First-principles data

ZnZrPbO5 [P-1] | PBEsol (remark: doubtful) | hole effective mass mh* harmonically averaged over directions 2.255 m_e
Ba3 S2 Se1 [P-3m1] | MS-B86bl | hole effective mass mh* harmonically averaged over directions 0.706 m_e
Br3 Cu2 I3 Te1 [P1] | r²SCAN+D3(BJ) (remark: doubtful) | hole effective mass mh* harmonically averaged over directions 0.854 m_e
B1 Ga1 In1 P3 [Cm] | r²SCAN+rVV10 | hole effective mass mh* harmonically averaged over directions 0.237 m_e
Mg1 S1 Se1 Te1 Zn2 [P1] | rMS-RPBEl (remark: doubtful) | hole effective mass mh* harmonically averaged over directions 0.595 m_e
yttrium silver zirconium sulfide (YAgZrS₄) [Imma] | r2SCAN | hole effective mass mh* harmonically averaged over directions 0.445 m_e
Cl2 Sr2 Te1 [P-3m1] | TASK (remark: doubtful) | hole effective mass mh* harmonically averaged over directions 0.996 m_e
YSc2In3Se6 [C2/m] | LDA (remark: doubtful: the gap is so narrow that the bands may be inverted) | hole effective mass mh* harmonically averaged over directions 0.195 m_e
Au1 Ge1 Na1 Se2 [P2/c] | AM05 | hole effective mass mh* harmonically averaged over directions 0.395 m_e
Sr3PbO4 [Amm2] | mBJ | hole effective mass mh* harmonically averaged over directions 0.350 m_e
Cs2Rb6TeSe3 [Fmm2] | PBEsol | hole effective mass mh* harmonically averaged over directions 2.017 m_e | Voigt–Reuss–Hill shear modulus 5.96 GPa | Young's modulus E in the Hill approximation 15.69 GPa | maximum zone-centre phonon frequency ω_max of the modelled cell 101.0 1/cm | enthalpy of mixing ΔH_mix from the P-4m2 end members CsRb₃Te₂ and CsRb₃Se₂ 4.648 meV/atom | νH 0.315
Cu2 Mg1 S2 Se2 Ti1 [Fmm2] | r2SCAN (remark: doubtful) | hole effective mass mh* harmonically averaged over directions 0.963 m_e
Ba2 Cu1 F1 O2 [R-3m] | r2SCAN (remark: doubtful) | hole effective mass mh* harmonically averaged over directions 5.791 m_e
Ca1 F6 He2 Zr1 [Fm-3m] | r2SCAN (remark: doubtful) | hole effective mass mh* harmonically averaged over directions 4.639 m_e
In3 Na1 P2 Te2 [P-4m2] | PBEsol (remark: doubtful: the gap is so narrow that the bands may be inverted) | hole effective mass mh* harmonically averaged over directions 0.801 m_e
cadmium tin selenide (Cd₄SnSe₅) [Imm2] | BEEF-vdW | hole effective mass mh* harmonically averaged over directions 1.985 m_e
Be1 Mg3 S2 Te2 [Cm] | r²SCAN+D3(BJ)-ATM | hole effective mass mh* harmonically averaged over directions 0.617 m_e
Ti-Mn-Ir-Sn compound TiMnIrSn [F-43m] | mBEEF | hole effective mass mh* harmonically averaged over directions 0.388 m_e
Ca2MgTe3 [P-3m1] | SCAN+rVV10 | hole effective mass mh* harmonically averaged over directions 0.364 m_e
H1 Se2 Ta1 [R3m] | rVV10 | hole effective mass mh* harmonically averaged over directions 1.275 m_e | Voigt–Reuss–Hill shear modulus 30.10 GPa | Young's modulus E in the Hill approximation 75.84 GPa | second-order elastic constant C11 185.2 GPa | second-order elastic constant C12 55.84 GPa
Ba2SrAs2O8 [R-3m] | r2SCAN | hole effective mass mh* harmonically averaged over directions 2.692 m_e
F4 Rb2 S2 Te1 [C2/m] | PBEsol (remark: doubtful) | hole effective mass mh* harmonically averaged over directions 2.410 m_e
ordered Sn₀.₅Ge₁.₅O₃ [R3] | rVV10 | hole effective mass mh* harmonically averaged over directions 1.405 m_e | Voigt–Reuss–Hill shear modulus 23.18 GPa | Young's modulus E in the Hill approximation 59.55 GPa | maximum zone-centre phonon frequency ω_max of the modelled cell 601.7 1/cm | enthalpy of mixing ΔH_mix from the R-3 end members Sn₂O₃ and Ge₂O₃ 48.04 meV/atom | νH 0.285
Au1 Cs1 Se2 Te1 [C2/c] | PBEsol+D3(BJ) (remark: doubtful: the gap is so narrow that the bands may be inverted) | hole effective mass mh* harmonically averaged over directions 0.417 m_e
magnesium niobium bismuth nitride (Mg₄NbBiN₆) [Cm] | PBEsol (remark: doubtful) | hole effective mass mh* harmonically averaged over directions 2.275 m_e
ordered SrS₀.₇₅Se₀.₂₅ [Pm-3m] | r2SCAN | hole effective mass mh* harmonically averaged over directions 0.527 m_e
rubidium gallium fluoride (Rb₂GaF₅) [P4/mmm] | r2SCAN (remark: doubtful) | hole effective mass mh* harmonically averaged over directions 5.032 m_e
cadmium mercury zinc telluride (Cd₂HgZnTe₄) [Amm2] | PBEsol (remark: doubtful: the gap is so narrow that the bands may be inverted) | hole effective mass mh* harmonically averaged over directions 0.074 m_e
Li2SnI6 [R-3] | r²SCAN+D3(BJ) (remark: doubtful) | hole effective mass mh* harmonically averaged over directions 0.628 m_e
ordered Mg₀.₇₅Hg₀.₂₅S [P-43m] | EV93 | hole effective mass mh* harmonically averaged over directions 0.658 m_e
Hg1 Mn3 S2 Te2 [Cm] | r2SCAN | hole effective mass mh* harmonically averaged over directions 0.339 m_e | maximum local spin moment 4.404 Bohr magnetons
zirconium rhodium arsenide (ZrRhAs) [F-43m] | MS2 | hole effective mass mh* harmonically averaged over directions 0.363 m_e